Computed values

CuAgBiF8 (Cm); DFT-r2SCAN; magnetization M 0.09 μB per atom
Sr2MgPd4Sb3 (P-4m2); DFT-PBEsol; atomic volume 22.3 A^3/atom
diindium triselenide (R-3m), on the lattice of In2S3; vdW-DF; computed VBM–CBM gap 0.00 eV [lab value: unstrained In2Se3 (phase not stated): band gap = 1.3 eV]
strontium hexafluoroplumbate (R-3); SevenNet-0 (machine-learned potential); Hill shear modulus 17.48 GPa; Young's modulus (Voigt–Reuss–Hill average) 42.59 GPa; C11 43.87 GPa; C12 6.83 GPa; C13 21.90 GPa; C33 41.17 GPa
Mo2FePt9 (P4/mmm); PET-OMat-S (machine-learned potential); frequency of the lowest Γ-point optical mode (negative values denote imaginary frequencies) 60.44 cm-1
stannite CZGSe (I-42m), -1% biaxial strain in the (100) plane; DFT (LDA); computed VBM–CBM gap 0.00 eV [lab value: unstrained Cu2ZnGeSe4 (phase not stated): band gap = 1.6 eV (direct)]
Sc2Al (P6_3/mmc); PET-OMAD-S (machine-learned potential); atomic volume 20.7 A^3/atom
RbKZnSe (F-43m); DFT-HSE06; incompressibility 16 GPa